Calculated properties

We ran vdW-DF2 on RuCpEt(CO)2 adsorbed on W(110), with half a layer of O in threefold hollows (2×1) (molecularly adsorbed at 0.88 per nm²) and found that its shortest adsorbate–surface O–W distance is 2.25 angstrom.